Simulation summary

Task: estimate the DFT (r2SCAN) result for PbMoO4 (I41/amd).
Answer: electron effective mass 0.92 m0

Q: What does hybrid DFT (HSE06) give for Ga2SeS (P2/m) (remark: doubtful)?
A: The electron effective mass is 0.42 m0.

Q: What does DFT (PBEsol) give for rhombohedral TiMn$_{2}$ZnO$_{6}$ (R3) (remark: doubtful)?
A: The electron effective mass is 1.70 m0.

Q: What does hybrid DFT (HSE06) give for monoclinic PtHfSr$_{2}$O$_{6}$ (C2/m) (at a pressure of 20 GPa)?
A: The electron effective mass is 0.46 m0.

Q: What does LAK give for KNbO3 (Pm-3m) (at 8 GPa) (remark: doubtful)?
A: The electron effective mass is 0.43 m0.

Task: estimate the r2SCAN+rVV10 result for monoclinic tin monosulfide (P2$_{1}$/m).
Answer: electron effective mass 0.21 m0
Measurements on SnS (Pnma) find an electron mass of 0.45 m_e (density-of-states, approximate).

Task: estimate the DFT (PBEsol) result for monoclinic Al$_{2}$GaScN$_{4}$ (C2/m).
Answer: electron effective mass 0.48 m0

Task: estimate the HSE06+D3 result for Mg2Al2Se5 (P-3m1) (+1.5% shear strain between [1-100] and [0001]).
Answer: electron effective mass 0.20 m0

Task: estimate the HSE06+D3 result for n-decane (C$_{10}$H$_{22}$) (at a pressure of 1 GPa) (remark: doubtful).
Answer: electron effective mass 0.82 m0

Q: What does hybrid DFT (HSE06) give for Na9PTe3 (Pm-3m)?
A: The electron effective mass is 0.22 m0.

Q: What does hybrid DFT (HSE06) give for rhombohedral SrB$_{2}$S$_{4}$ (R-3) (ε$_{biax}$ = +3% in the (0001) plane) (remark: doubtful)?
A: The electron effective mass is 1.38 m0.

Q: What does MS-PBEl give for chalcopyrite CuBSe2 (I-42d) (at 6 GPa)?
A: The electron effective mass is 0.41 m0.

Q: What does mBEEF give for orthorhombic Sc$_{2}$MgO$_{4}$ (Cmce) (at the lattice parameters of MgLu$_{2}$O$_{4}$)?
A: The electron effective mass is 1.34 m0.

Task: estimate the DFT (PBEsol) result for orthorhombic BiBa$_{2}$Li$_{2}$Sb (Imma) (biaxially strained by +2% in the (001) plane, cell otherwise fixed) (remark: doubtful: the gap is so narrow that the bands may be inverted).
Answer: electron effective mass 0.55 m0

Task: estimate the HISS result for monoclinic C$_{4}$H$_{9}$NO$_{4}$Se (Pc) (at a pressure of 2 GPa) (remark: doubtful).
Answer: electron effective mass 1.74 m0

Task: estimate the MGGAC result for monoclinic Bi$_{3}$CuO$_{6}$ (P2/m) (remark: doubtful).
Answer: electron effective mass 5.30 m0